Calculated properties

Task: estimate the RPBE result for Au/Ni(111) (single adatom, 1.5% biaxial tensile strain).
Answer: distance to the nearest Ni atom (at the easiest hop's saddle) 2.51 Å, height above the clean surface's outermost atom (at the easiest hop's saddle) 2.10 Å, Bader charge (at the easiest hop's saddle) -0.28 e and magnitude of its Hirshfeld spin moment (at the easiest hop's saddle) 0.05 μB